Simulation summary

formula & case & theory & remark & result \\
\hline
amorphous gallium zinc oxide with an atomic Ga:Zn ratio of 1:2 & Zn atom (bonded to 4 O; 3.36 Å from the defect) at an O vacancy holding one H (charge +1; as H on metal; the missing O was bonded to 1 Ga and 2 Zn; nearest metals Ga at 1.7 Å, Zn at 2.0 Å, Zn at 2.1 Å, Ga at 3.0 Å and Zn at 3.4 Å) & r2SCAN & such values missed their lab check; a learned potential made the glass & ⁶⁷Zn C_Q 14.0 MHz; asymmetry parameter of the nuclear quadrupole interaction 0.64 \\
amorphous gallium zinc oxide with an atomic Ga:Zn ratio of 1:1 & Zn atom (bonded to 4 O; 3.23 Å from the defect) at an O vacancy (charge +2; the missing O was bonded to 2 Ga and 1 Zn; nearest metals Ga at 2.0 Å, Ga at 2.1 Å, Zn at 2.1 Å, Ga at 2.2 Å and Ga at 3.2 Å) & HSE06 on r2SCAN geometries & such values missed their lab check; a learned potential made the glass; includes a lasting rearrangement of the glass & ⁶⁷Zn C_Q -23.4 MHz \\
amorphous indium gallium zinc oxide with an atomic ratio of In:Ga:Zn = 5:1:6 & Zn atom (bonded to 4 O at 1.93 to 2.03 Å), quenched structure 5, no defects & LAK on r2SCAN geometries & such values missed their lab check; a learned potential made the glass & ⁶⁷Zn C_Q 20.8 MHz \\
amorphous indium zinc oxide with an atomic In:Zn ratio of 1:3 & Zn atom (neighbours O at 1.96, 2.07 and 2.09 Å; H at 1.67 Å; nearest metal Zn at 2.84 Å; 1.67 Å from the defect) at an O vacancy holding one H (charge -1; as H on metal; the missing O was bonded to 3 In and 1 Zn; nearest metals In at 1.6 Å, In at 2.0 Å, Zn at 2.3 Å, In at 2.7 Å and In at 3.6 Å) & r2SCAN & such values missed their lab check; a learned potential made the glass; it may ionize in a larger cell; metals trap two of the electrons, and in HSE06 such forms are almost never as stable as charge +1 & ⁶⁷Zn C_Q -25.0 MHz; asymmetry parameter of the nuclear quadrupole interaction 0.33 \\
amorphous gallium zinc oxide with an atomic Ga:Zn ratio of 1:5 & Zn atom (bonded to 3 O at 1.92 to 1.93 Å), quenched structure 5, no defects & r2SCAN with semicore states & such values missed their lab check; a learned potential made the glass & ⁶⁷Zn C_Q 47.2 MHz \\
amorphous gallium zinc oxide with an atomic Ga:Zn ratio of 2:1 & Zn atom (bonded to 4 O; 2.77 Å from the defect) at an O vacancy (charge 0; the missing O was bonded to 2 Ga and 2 Zn; nearest metals Ga at 1.6 Å, Ga at 1.8 Å, Zn at 2.5 Å, Zn at 2.6 Å and Zn at 2.8 Å) & HSE06 on r2SCAN geometries & such values missed their lab check; a learned potential made the glass & ⁶⁷Zn C_Q 23.5 MHz \\
reduced-density amorphous InGaZnO4 (ρ = 5.53 g cm⁻³) & Zn atom (bonded to 4 O; 3.42 Å from the defect) at an O vacancy with one H 2.6 Å away (charge -1; as H on metal; the missing O was bonded to 2 In and 1 Zn; the metals nearest to the vacant site are In at 1.5 Å, In at 1.9 Å, Zn at 3.3 Å, Zn at 3.4 Å and Zn at 3.5 Å) & r2SCAN & such values missed their lab check; a learned potential made the glass; the structure isn't a minimum in HSE06; metals trap two of the electrons, and in HSE06 such forms are almost never as stable as charge +1 & ⁶⁷Zn C_Q -14.1 MHz; asymmetry parameter of the nuclear quadrupole interaction 0.16 \\
amorphous In-Ga-Zn oxide (In:Ga:Zn = 1:3:6) & Zn atom (neighbours O at 1.89, 2.00 and 2.02 Å; H at 1.65 Å; nearest metal Zn at 2.90 Å; 1.65 Å from the defect) at an O vacancy holding one H (charge +1; as H on metal; the missing O was bonded to 1 In, 1 Ga and 2 Zn; nearest metals Zn at 1.9 Å, Zn at 2.0 Å, Ga at 2.4 Å, In at 2.4 Å and Zn at 2.9 Å) & r2SCAN & such values missed their lab check; a learned potential made the glass & ⁶⁷Zn C_Q 17.8 MHz; asymmetry parameter of the nuclear quadrupole interaction 0.76 \\
amorphous indium zinc oxide with an atomic In:Zn ratio of 1:5 & Zn atom (bonded to 4 O; 3.87 Å from the defect) at an O vacancy holding two H (charge 0; as two H on metals; the missing O was bonded to 4 Zn; nearest metals Zn at 1.9 Å, Zn at 1.9 Å, Zn at 2.3 Å, Zn at 2.4 Å and Zn at 3.1 Å) & r2SCAN & such values missed their lab check; a learned potential made the glass & ⁶⁷Zn C_Q 37.4 MHz; asymmetry parameter of the nuclear quadrupole interaction 0.21 \\
amorphous In-Zn oxide (In:Zn = 1:2) & Zn atom (bonded to 4 O; 2.87 Å from the defect) at an O vacancy (charge +2; the missing O was bonded to 1 In and 3 Zn; nearest metals Zn at 2.5 Å, In at 2.8 Å, Zn at 2.9 Å, Zn at 3.0 Å and Zn at 3.1 Å) & r2SCAN & such values missed their lab check; a learned potential made the glass & ⁶⁷Zn C_Q 31.9 MHz; asymmetry parameter of the nuclear quadrupole interaction 0.48 \\
amorphous indium zinc oxide with an atomic In:Zn ratio of 1:1 & Zn atom (bonded to 3 O; to 4 O without the defect; 2.25 Å from the defect) at an O vacancy holding one H (charge -1; as H on metal; the missing O was bonded to 1 In and 3 Zn; nearest metals Zn at 2.2 Å, Zn at 2.2 Å, Zn at 2.2 Å, In at 2.3 Å and Zn at 2.7 Å) & HSE06 on r2SCAN geometries & such values missed their lab check; a learned potential made the glass; it may ionize in a larger cell; metals trap two of the electrons, and in HSE06 such forms are almost never as stable as charge +1 & ⁶⁷Zn C_Q 21.5 MHz \\
amorphous indium gallium zinc oxide with an atomic ratio of In:Ga:Zn = 1:2:1 & Zn atom (bonded to 4 O; 2.31 Å from the defect) at interstitial H (charge +1; as a hydroxyl; nearest metals Zn at 2.3 Å, In at 2.4 Å, Ga at 2.6 Å, In at 2.6 Å and Ga at 2.8 Å) & r2SCAN & such values missed their lab check; a learned potential made the glass & ⁶⁷Zn C_Q 26.8 MHz; asymmetry parameter of the nuclear quadrupole interaction 0.29 \\